rev-vdW-DF2//r2SCAN+rVV10 gives CO adsorbed on a bare NiO(100) slab (coverage 0.73 per nm², intact) (remark: not checked against measurements; no Hubbard U) an adsorption energy, defined as E(adsorbate/surface) − E(surface) − E(free adsorbate) of -1.00 eV. r2SCAN gives an O atom (bonded to 4 Zn; 3.23 Å from the defect) at an O vacancy (charge +2; the missing O was bonded to 4 Zn; nearest metals Zn at 2.1 Å, Zn at 2.6 Å, Zn at 2.7 Å, Zn at 2.8 Å and Zn at 3.4 Å) in non-crystalline Ga-Zn oxide of metal composition Ga:Zn = 1:5 (remark: such values missed their lab check; a learned potential made the glass) a C_Q(¹⁷O) of 1.71 MHz and an asymmetry parameter of the nuclear quadrupole interaction of 0.30. ωB97M-V//r2SCAN+rVV10 predicts that the reaction Zr* + 4 F* + 2 H2O(g) → Zr vacancy + ZrF2(OH)2(g) + 2 HF(g) at a top Zr atom (originally bonded to 6 F) on β-phase ZrF4(100) (1.54 nm² cell) (remark: r2SCAN+rVV10 missed its lab check on which materials etch) has a net reaction energy per atom removed of 4.49 eV. r2SCAN+rVV10 predicts that the etch step (*Ge)2(*GeH)Ge(SH) + HF(g) → (*Ge)(*GeH)GeF(SH) + *GeH (HF breaking the Ge-Ge back bond) on Ge(100)-(2×1) with mixed SH/H termination, one SH and one H on every dimer, all SH on a common side of the row (at a site where one Ge atom starts bonded to S at 2.26, Ge at 2.45, Ge at 2.46, Ge at 2.50 Å, 1.28 nm² cell) has a r(Ge-F) at the TS, bond formed of 2.10 Å, a r(Ge-H) at the TS, bond formed of 1.88 Å, a F-H separation at the saddle point (bond broken in the reaction) of 1.08 Å, a r‡(Ge-Ge), bond cleaved in the reaction of 3.22 Å and a lower bound on the magnitude of the transition-state imaginary frequency of 297 cm-1. RPBE on rescaled r2SCAN geometries gives a freestanding 0.87 nm thick membrane with (111) surface orientation, made of TiSi2 (space group Fddd) (with a the shortest axis and c the longest, 14 atomic layers, both faces Si-terminated and cut 0.28 Å above the next Si layer, with 4.4 Cl atoms/nm² adsorbed in an ordered layer on the top face, 300 K, current along [10-1]) (remark: not checked against measurements; for the clean film: partly reconstructed from the ideal cut) a ballistic conductance relative to the clean film along the same crystal direction of 0.929. PBEsol predicts that the band of the Al-O stretch of OH bonded to two Al (4 modes per cell) at the reacting site after the step O-H* + MoOCl4 → O-MoOCl3* + HCl on hydroxylated α-Al2O3(0001) (15.3 bridging OH/nm²) (1.4 nm² cell) (remark: such values missed their lab check in r2SCAN+rVV10; the product may have lower forms; less sure, as it couples to atoms that were held) has an intensity-weighted average harmonic wavenumber of 670 cm-1. r2SCAN + T-matrix and Boltzmann transport predicts that Bi on Mg's site in MgO (space group Fm-3m) (charge +3, no free-carrier scattering, 1e20 defects/cm³) (remark: this method missed its lab check on dopants that give free carriers; the defect's scattering is probably a little low) has a mean phonon relaxation rate due to defect scattering at 2 THz of 8.2 ns⁻¹, a mean phonon relaxation rate due to defect scattering at 3 THz of 120 ns⁻¹, a mean phonon relaxation rate due to defect scattering at 4 THz of 490 ns⁻¹, a mean phonon relaxation rate due to defect scattering at 6 THz of 120 ns⁻¹, a mean phonon relaxation rate due to defect scattering at 8 THz of 150 ns⁻¹ and a mean phonon relaxation rate due to defect scattering at 12 THz of 240 ns⁻¹. r2SCAN molecular dynamics predicts that a recoiling O atom in Si2N2O (sinoite structure, axes c < b < a, bonded to 2 Si, 200-atom cell at 0 K, kicked along [-0.39 1 -0.21], 48° from pointing at a bonded neighbour, on a line that passes 0.6 Å from the N atom 2.6 Å ahead) (remark: not checked against measurements) has a stored energy E_stored of the relaxed displacement damage from a primary knock-on atom of 22.6 eV of 9.32 eV and a stored energy E_stored of the relaxed displacement damage from a primary knock-on atom of 24.8 eV of 7.40 eV. r2SCAN+rVV10 predicts that Pca2₁ ZrO2 with 12.5% Ce on the cation sites ((001) film at -2% biaxial strain, one quasi-random Zr28Ce4O64 cell, uniform polarization reversal through the tetragonal structure) has an average relative displacement of anions and cations on polarization reversal of 0.555 Å and an effective charge per anion over the polarization reversal path of -2.03 e. r2SCAN + one-dimensional multiphonon theory with HSE06 coupling predicts that the vacancy–Y complex (v_O–Y_Zr) in ZrHfO4 (space group Pc) (on the O site with 1 Hf + 2 Zr neighbours at a mean 2.11 Å, net spin 1 μB at charge -2 and 0 μB at charge -3) (remark: one charge is never the lowest (negative U); the pair isn't bound at some charges; such values missed their lab check badly, and real capture can be far faster) has a direct multiphonon electron capture cross-section at 300 K, charge state -2 of 1.1e-20 cm². r2SCAN gives an O atom (bonded to 3 In and 1 Ga; 3.24 Å from the defect) at interstitial H (charge +1; as a hydroxyl; nearest metals In at 2.5 Å, In at 2.5 Å, In at 2.7 Å, Ga at 2.7 Å and Ga at 2.7 Å) in non-crystalline In-Ga oxide of metal composition In:Ga = 1:2 (remark: such values missed their lab check; a learned potential made the glass) a C_Q(¹⁷O) of -1.81 MHz and an asymmetry parameter of the nuclear quadrupole interaction of 0.86. PBEsol (partly with r2SCAN force constants) + T-matrix and Boltzmann transport predicts that a substitutional Re impurity at the Si site (Re_Si) in 3C-SiC (charge +1, 2 unpaired electrons, no free-carrier scattering, 1e20 defects/cm³) (remark: the same calculation in r2SCAN missed its lab check on dopants that give free carriers; the defect's scattering is probably a little low; leaves out scattering by the defect's spin or reorientation) has a LTC at 300 K with a 20 nm boundary MFP of 29.5 W/(m·K), a LTC at 300 K with a 100 nm boundary MFP of 63.5 W/(m·K) and a LTC at 300 K with a 1000 nm boundary MFP of 95.9 W/(m·K). rev-vdW-DF2 predicts that the reaction MoH2Cp2* → MoH2(Cp)* + (Cp)* on Si-terminated tetragonal MoSi2(112) precovered with 7.3 H per nm² (1.65 nm² cell) (remark: the surface itself rearranges; the layer rearranges into a higher form than its reference, and a lower one may exist; DFT didn't follow the whole path) has a Mo-C bond length in the transition state (breaking bond) of 2.75 Å, a rigid-slab imaginary frequency at the first-order saddle point, given as a positive number of 42 cm-1, a net Bader charge of the adsorbate at the transition state of -0.65 e and a zero-point energy contribution to the forward activation barrier of -0.07 eV. r2SCAN predicts that interstitial Pt in InAl3P4 (space group P-43m) (an ordered alloy) (remark: the spin is unsure; a lower state may be missing) has a number of singly occupied orbitals in the +2 charge state of 0.0, a number of singly occupied orbitals in the +1 charge state of 1, a number of singly occupied orbitals in the 0 charge state of 0.0 and an on-site magnetic moment of Pt in the +1 charge state, integrated over the PAW sphere of 0.21 Bohr magnetons. LC-ωPBE-D3(BJ)/SMD//B3LYP-D4 gives Al–N bond cleavage in Al(OH)2(H2O)-NHAl(OH)2(H2O) (AlN cluster model) by HF2⁻ and NH4⁺ in aqueous solution (3 further explicit waters, etchant at 1 mol/L, its parts already together, a path on which the metal first binds the new group) (remark: this method missed its lab check; the metal has fewer neighbors than in many solids, so may react far more easily than its film; the metal may hold too few waters; ωB97M-V's barriers on metals are below measured ones; forms with a further bridge, which can be much lower, were left out) a ΔG‡(25 °C, largest rise from reactants or any earlier minimum) of 50.0 kJ mol⁻¹ and a decadic logarithm of the Eyring–Polanyi rate per bond in s⁻¹ at 25 °C with the pre-formed etchant complex at 1 mol dm⁻³ of 4.0. HSE06 ΔSCF on r2SCAN+rVV10 geometries predicts that an N atom (bonded to 2 C and Hf; N-C 1.45 Å, N-Hf 2.01 Å; one of 2 alike) of intact adsorbed Hf(NEtMe)4 on am-InGaZnO4 with a surface OH concentration of 6.9 per nm² (coverage 0.43 per nm²) (remark: not checked against measurements; one small patch, and a learned potential made the glass; the surface is metastable, as it has a lower form; at best metastable, as a reacted form is lower) has a N 1s binding energy shift vs. N bound to 2 C and Hf in gaseous TEMAH of -0.18 eV.